Q: What does MS0 give for a substitutional W impurity at the Cu site in 3R beta-CuCNS (space group R3m) (sublattice concentration 1/8)?
A: The total magnetic moment per cell is 1 Bohr magnetons and the max. atomic spin moment ms is 0.329 Bohr magnetons.

Q: What does HISS give for MgLa₂Y (100) (space group I4̄m2) (9.9 Å thick film)?
A: The electronic DOS in a window of about ±0.2 eV centered on the Fermi energy is 1.144 states/eV per atom.

Q: What does vdW-DF-C09 give for neutral antisite Zr on the Pd sublattice in LiZrPdIn (space group F4̄3m) (simulation box of 32 atoms) (remark: doubtful: the moment doesn't fit the electron count, so bands are partly filled on this k-mesh)?
A: The computed electronic gap between occupied and empty levels is 0.000 eV.

Q: What does PET-OMAD-S (machine-learned potential) give for a neutral Se vacancy in Pd2SnSe3 (space group P-3) (36-atom cell, from the pure elements)?
A: The energy of formation is 1.74 eV.